According to rev-vdW-DF2, a layer of adsorbed methylcyclopentadienyl on Rh(100) (surface cell area 1.16 nm²) (remark: not checked against measurements) has an adlayer formation energy per adsorbate at 0.9/nm², with gaseous CH4 and H2 as reference states of 3.59 eV, an adlayer formation energy per adsorbate at 1.7/nm², with gaseous CH4 and H2 as reference states of 3.65 eV, an adlayer formation energy per adsorbate at 2.6/nm², with gaseous CH4 and H2 as reference states of 3.88 eV and an adlayer formation energy per adsorbate at 3.4/nm², with gaseous CH4 and H2 as reference states of 4.27 eV.